Simulation summary

- monoclinic Ga$_5$Rh$_4$Ru (space group C2/m): PBE net magnetic moment μ 0.0 μB/atom
- β-hafnium nitride chloride: PBE net magnetic moment μ 0.0 μB/atom
- monoclinic Rb$_2$TeSe$_4$ (space group C2/m), start: r²SCAN: G0W0@r²SCAN lowest direct QP gap from one-shot GW starting from r2SCAN 2.09 eV, difference between the direct and fundamental band gaps (G0W0 from r2SCAN) 0.12 eV
- monoclinic magnesium bromide chloride (space group P2$_1$/c): an optimally tuned hybrid (PBE-based, with a spin-orbit correction) calculated difference between the minimum direct gap and the fundamental gap with the optimally tuned hybrid functional 0.00 eV
- monoclinic BaB$_2$OF$_6$ (space group C2/c): PBE V/N 15 A^3/atom
- rutile hafnium dioxide: r2SCAN net magnetic moment μ 0.0 μB/atom
- triclinic Cs$_4$Mo$_2$O$_9$ (space group P1), spin-restricted: r²SCAN+U V/N 22 A^3/atom
- trigonal Cd$_2$FeC$_6$N$_6$ (space group P$\bar{3}$1m): r2SCAN crystal density 3.33 g/cc, decomposition energy ΔE$_d$ (compound minus competing phases) 177 meV per atom, atomization energy per atom 5.27 eV atom⁻¹
- tetragonal PdSrCl$_4$ (space group I4/mcm): HSE06 calculated E$_g$^dir 2.60 eV
- orthorhombic Zn$_2$La (space group Imma): PBE shear elastic modulus 18 GPa, E 48 GPa
- orthorhombic PbAgO$_2$Cl (space group Cmcm): HSE06 net magnetic moment μ 0.0 μB/atom
- rhombohedral WTa$_3$C$_3$ (space group R$\bar{3}$m): r2SCAN calculated band gap E$_g$ 0.0 eV
- tetragonal Sn$_4$AgNa$_4$ (space group I4$_1$/a): r2SCAN heat of formation -0.2 eV atom⁻¹
- Na3Fe2PdO6 (space group C2/m): r²SCAN+U largest site-resolved magnetic moment 4.00 μ_B, lowest energy among non-FM spin configurations, referenced to FM -1 meV per magnetic atom
- monoclinic TcOF$_2$ (space group Cc): HSE06 calculated band gap E$_g$ 2.3 eV
- monoclinic Te$_{15}$Br$_2$Cl$_2$ (space group C2): HSE06 calculated band gap E$_g$ 1.0 eV
- tetragonal Fe$_2$Ac$_2$O$_3$Se$_2$ (space group I4/mmm): HSE06 calculated band gap E$_g$ 2.9 eV
- orthorhombic EuLiCl$_3$ (space group Cmcm): r²SCAN+rVV10 calculated band gap E$_g$ 1.0 eV
- Cs4Fe3RuO8 (space group P-4): r2SCAN calculated E$_g$^dir 2.00 eV
- orthorhombic lithium cuprate (space group Immm): PBE crystal density 3.61 g/cc, decomposition energy ΔE$_d$ (compound minus competing phases) 13 meV per atom, atomization energy per atom 3.98 eV atom⁻¹; vs expt.: density 3.68 g/cm³ (single crystal, X-ray diffraction)
- tetragonal PbSmCs (space group P4/nmm): r2SCAN V/N 47 A^3/atom
- LaGaGe2 (space group P-3m1): r2SCAN heat of formation -0.6 eV atom⁻¹
- tetragonal ytterbium orthophosphate (space group I4$_1$/a): r2SCAN crystal density 7.07 g/cc, decomposition energy ΔE$_d$ (compound minus competing phases) 66 meV per atom, atomization energy per atom 5.81 eV atom⁻¹
- rhombohedral VLiF$_3$ (space group R3c): PBE largest site-resolved magnetic moment 2.25 μ_B, magnetic polarization J 0.62 T, lowest energy among non-FM spin configurations, referenced to FM 2 meV per magnetic atom
- tetragonal VNbO$_4$ (space group I$\bar{4}$): r²SCAN+rVV10 heat of formation -2.9 eV atom⁻¹
- ZnZrF6 (space group P-31c): PBE net magnetic moment μ 0.0 μB/atom
- LiCa2AuO4 (space group P4/mmm): r2SCAN calculated band gap E$_g$ 1.9 eV
- rhombohedral AlFe$_3$O$_6$ (space group R3): r²SCAN+U crystal density 4.95 g/cc, decomposition energy ΔE$_d$ (compound minus competing phases) 26 meV per atom
- hexagonal FeKGeO$_4$ (space group P6$_3$): r²SCAN+U largest site-resolved magnetic moment 3.78 μ_B, magnetic polarization J 0.00 T, lowest energy among non-FM spin configurations, referenced to FM -12.4 meV per magnetic atom
- rhombohedral ZrNiCl$_6$ (space group R$\bar{3}$): r²SCAN+U largest site-resolved magnetic moment 1.70 μ_B, magnetic polarization J 0.00 T, lowest energy among non-FM spin configurations, referenced to FM -2.7 meV per magnetic atom
- HfNbGaC (space group P3m1): r2SCAN heat of formation -0.7 eV atom⁻¹
- CsHfO2F (space group Pmma): HSE06 calculated band gap E$_g$ 5.2 eV